Computed values

Calculations on the lithium–calcium complex (Li_Ga–Ca_Ga) in β-Ga2O3 in C2/m, No. 12 (charge 0, spin 1/2, on the Ga site with 4 O at a mean 1.84 Å and the Ga site with 6 O at a mean 2.00 Å, about C1 symmetry, nucleus: O with 1 O at 1.31 Å, 1 Ga at 2.18 Å and 1 Ca at 2.43 Å, with the most spin) with hybrid DFT (HSE06) yield an isotropic ¹⁷O hyperfine coupling a of -50.0 MHz, an axial ¹⁷O hyperfine coupling b (A∥ = a + 2b) of -93.4 MHz, a quadrupole coupling eQVzz/h of ¹⁷O of 15.5 MHz, a field-gradient asymmetry η of 0.85, a net spin on the atom (in its Voronoi cell) of 0.533 electrons and a net s spin on the atom (in its PAW sphere) of 0.009 electrons.

Calculations on an additional S atom in a-W2N (in one cell, at the most stable site, with nearby atoms W 2.35, W 2.37, W 2.47, W 2.49, W 2.53, N 2.62, N 2.66 Å away, without zero-point energy) with PBEsol on rescaled r²SCAN geometries (remark: not checked against measurements; a site's energy may be too low, if the glass itself settled; a cell of the glass isn't fully settled; a most stable site has a host atom moved to another place, and a lower one may have been missed; a learned potential made the glass) yield a solution energy at the most stable site (per atom, from triplet S2 gas) of -2.07 eV.

Calculations on gaseous VCl3(NEt2)⁺ (singlet, cation of: trichloro(diethylamido)vanadium) with r²SCAN-D4//ωB97X-D3(BJ) (remark: the ion is at best metastable) yield an electronic energy of the triplet relative to the singlet of 0.80 eV.

Calculations on AlP in F-43m (in shear on (111) along [1-10], other stresses relaxed) with DFT (r2SCAN) yield a shortest Al-P distance (among the unstrained crystal's neighbours, at the highest stress) of 2.34 Å and a longest Al-P distance (among the unstrained crystal's neighbours, at the highest stress) of 2.44 Å.

With DFT (r2SCAN), we obtain for the sulfur–sulfur complex (S_C–S_C) in cubic C in Fd-3m, No. 227 (charge -2, Cs symmetry, atom: the defect's S, with 7 C and 1 S as neighbours) an on-site force constant (stiffest axis, with all other atoms held) of 70.4 eV/Å², an on-site force constant (middle axis, with all other atoms held) of 44.9 eV/Å² and an on-site force constant (softest axis, with all other atoms held) of 41.5 eV/Å².

Calculations on a regular Si-Si bond with added H and F near the interface of SiO2 on Si(001) (model 2) (1.9 Å on the silicon side of interface no. 1) with HISS (remark: one site in one model; not checked against measurements) yield a binding energy (positive if bound) relative to a free H atom and a free F atom (charge 0 before and after) of 7.28 eV, a binding energy (positive if bound) relative to a free H atom and a free F atom (Fermi level at the VBM of Si) of 7.28 eV, a binding energy (positive if bound) relative to a free H atom and a free F atom (Fermi level at mid-gap of Si) of 7.28 eV and a binding energy (positive if bound) relative to a free H atom and a free F atom (Fermi level at the CBM of Si) of 7.28 eV.

With DFT (r2SCAN), we obtain for an In atom (bonded to 6 O; to 5 O without the defect; 3.57 Å from the defect) at an O vacancy (charge 0; the missing O was bonded to 3 In; nearest metals In at 2.1 Å, In at 2.2 Å, In at 2.8 Å, In at 3.6 Å and In at 3.6 Å) in amorphous In-Ga-Zn oxide (In:Ga:Zn = 10:1:1) (remark: such values missed their lab check, which had only other elements; a learned potential made the glass; it may ionize in a larger cell; includes a lasting rearrangement of the glass) a quadrupole coupling C_Q of ¹¹⁵In of 220 MHz and a field-gradient asymmetry η of 0.54.

With r²SCAN+rVV10, we obtain for a freestanding (100)-oriented tetragonal HfO2 (P42/nmc) thin film with a thickness of 8 cation layers (planes indexed using lattice constants 3.6, 3.6, 5.2 Å, surface oxygen replaced by NH, 1 on each face of the 37 Å² cell) (remark: not checked against measurements; it may have no barrier to the lower form; sensitive to the arrangement of H; only metastable; the k-mesh can miss a band edge) an electron affinity (from the bulk band edge, mean of both faces) of 1.36 eV.

With finite-field PBEsol, we obtain for those unreacted O-H bonds that were held in place (4 per cell) around the step O-Ru(EtCp)* + N2H4 → O-Ru(NHNH2)* + EtCpH (earlier: Ru(EtCp)(dmpd) binds at O-H and loses dmpd as Hdmpd; dmpd = 2,4-dimethylpentadienyl) on Q³ α-cristobalite SiO2(101) surface (4.9 SiOH nm⁻²) (in-plane cell area of 1.6 nm²) (remark: not checked against measurements; another conformer than in r2SCAN+rVV10; the product may have lower forms; each bond is taken as a local mode) a summed infrared intensity of their stretches (after the step, field normal to the surface) of 17 km/mol.

With ωB97M-V//ωB97X-D3(BJ), we obtain for the gas-phase dissociative electron attachment e⁻ + CoCp(C4H6) → Co(C4H6)⁻ + Cp (ligand: butadiene) (remark: not checked against measurements; the double hybrid and the other functionals disagree; a ground state's spin is unsure; spin-contaminated) a thermochemical threshold energy at 0 K of 3.28 eV.

Calculations on a Ga atom (neighbours O at 1.86, 1.87, 1.96 and 2.18 Å; H at 1.55 Å; nearest metal Ga at 2.77 Å; 1.55 Å from the defect) at interstitial H (charge -1; as H on metal; nearest metals Ga at 1.6 Å, Ga at 2.1 Å, Ga at 2.5 Å, Ga at 3.0 Å and Ga at 3.7 Å) in amorphous Ga-Zn oxide (Ga:Zn = 5:1) with HSE06 on r²SCAN geometries (remark: such values missed their lab check; a learned potential made the glass; usually not the lowest form at this charge; includes a lasting rearrangement of the glass) yield a quadrupole coupling C_Q of ⁷¹Ga of -26.7 MHz and a field-gradient asymmetry η of 0.36.

With r²SCAN + harmonic transition-state theory, we obtain for Br migration by the interstitial mechanism in PtAl2 in Fm-3m (at rest Br takes a site of Pt and pushes that atom out, under 1 bar of Br2, as if the solution stayed dilute and no compound formed) (remark: not checked against measurements; the lowest interstitial has a host atom off its site, which may take a high barrier to reach; in the undisturbed crystal it would dissolve less, bind to vacancies much more strongly and perhaps move faster; one saddle of the network is mostly a move of host atoms, with an assumed prefactor; reaching this path from the most stable site may cost more) a log10 of the permeability in atoms/(m s) (100 °C) of -33.2, a log10 of the permeability in atoms/(m s) (400 °C) of -10.1 and a log10 of the permeability in atoms/(m s) (800 °C) of 0.6.